ordered GaTe0.25Se0.75 (P3m1, #156), +1.2% uniaxial strain along [11-20]
functional: PBE+rVV10L
mean electron mass: 0.07 electron masses

Pb6W2O10Br3Cl (Amm2), +2% uniaxial strain along [001], other dimensions held
functional: PBE
remark: doubtful
mean electron mass: 1.63 electron masses

alpha-vanadium pentoxide (Pmmn, #59), -3.6% biaxial strain in the (001) plane, other dimensions held
functional: PBEsol
mean electron mass: 3.36 electron masses

ScYBN3 (Imm2, #44)
functional: PBEsol
mean electron mass: 0.44 electron masses

Bi7Cs3Se12 (Cm, #8), +2% uniaxial strain along [100], other dimensions held
functional: PBEsol
mean electron mass: 0.20 electron masses

H2SeO4 (P212121), -0.5% uniaxial strain along [010]
functional: rev-vdW-DF2
mean electron mass: 0.64 electron masses

Li2O (Fm-3m)
functional: r2SCAN
mean electron mass: 0.51 electron masses

MgGeO2 (C2/m, #12)
functional: vdW-DF-cx
mean electron mass: 0.76 electron masses

InScS3 (Cm, #8)
functional: PBEsol
remark: doubtful
mean electron mass: 0.55 electron masses

Al2Ga3InN6 (Cm, #8), -3% biaxial strain in the (010) plane
functional: PBEsol
mean electron mass: 0.21 electron masses

CdHgBe3Se5 (Imm2), +2.4% uniaxial strain along [100], other dimensions held
functional: PBE
mean electron mass: 0.13 electron masses

ZnSnCd2O4 (Amm2, #38)
functional: PBE+D3(BJ)
remark: doubtful: the gap is so narrow that the bands may be inverted
mean electron mass: 0.60 electron masses